Simulation summary

| Compound | Symmetry | Case | Theory | Remark | Result |
|---|---|---|---|---|---|
| 4H-SiC | P63mc | Sc on Si's site next to interstitial C, 4H polytype, charge 0, spin 1/2, on the quasi-cubic site of Si, about Cs symmetry, nucleus: Si with 4 C at 1.83 to 1.95 Å, 4.6 Å from the atom with the most spin | r2SCAN on HSE06 geometries | - | N↑ − N↓ in the atom's Voronoi cell 0.011 electrons |
| 2H-AlN | - | Al-site B complexed with Al-site Zr, charge 0, spin 1/2, about C1 symmetry, nucleus: Zr with 5 N at 2.08 to 2.77 Å, part of the defect and with the most spin | r2SCAN on HSE06 geometries | - | N↑ − N↓ in the atom's Voronoi cell 0.543 electrons |
| anatase (TiO2) | - | Ti-site vanadium, charge -1, spin 1, about C2v symmetry, nucleus: Ti with 6 O at 1.93 to 2.01 Å, 3.0 Å from the atom with the most spin, mean of 2 alike | HSE06 hybrid DFT | - | N↑ − N↓ in the atom's Voronoi cell 0.007 electrons; site-projected net spin of s character (PAW sphere) 0.001 electrons; d-projected spin magnetization within the atom's PAW sphere 0.006 electrons |
| sinoite (Si2N2O) | - | Si-site Ni, charge -1, spin 3/2, about C1 symmetry, nucleus: Ni with 1 O at 1.78 Å and 3 N at 1.87 to 1.88 Å, part of the defect and with the most spin | PBEsol on HSE06 geometries | - | N↑ − N↓ in the atom's Voronoi cell 1.803 electrons |
| monoclinic ZrO2 | #14 | Zr-site Sc complexed with Zr-site Sc, charge -1, spin 1/2, about C1 symmetry, nucleus: Sc with 7 O at 2.06 to 2.27 Å, part of the defect, 2.15 Å from the atom with the most spin | r2SCAN on HSE06 geometries | this charge is never the stable one | N↑ − N↓ in the atom's Voronoi cell -0.013 electrons |
| α-Al2O3 | - | O-site C complexed with Al-site Ga, charge -1, spin 1/2, about C1 symmetry, nucleus: C with 1 Ga at 1.86 Å and 3 Al at 1.89 to 1.98 Å, part of the defect and with the most spin | r2SCAN on HSE06 geometries | - | N↑ − N↓ in the atom's Voronoi cell 0.739 electrons |
| hexagonal La2O3 | #164 | O-site F complexed with an O vacancy defect, charge -3, spin 1, on the O site with 6 La at a mean 2.73 Å and the O site with 4 La at a mean 2.39 Å, about C1 symmetry, nucleus: O with 4 La at 2.36 to 2.45 Å, 5.97 Å from the atom with the most spin | r2SCAN on HSE06 geometries | the ground state is unsure | N↑ − N↓ in the atom's Voronoi cell 0.006 electrons |
| zinc blende InP | - | P-site N complexed with P-site O, charge 0, spin 1/2, about Cs symmetry, nucleus: P with 4 In at 2.55 to 2.60 Å, 4.44 Å from the atom with the most spin, mean of 2 alike | DD-PBE0 on HSE06 geometries | - | N↑ − N↓ in the atom's Voronoi cell 0.017 electrons |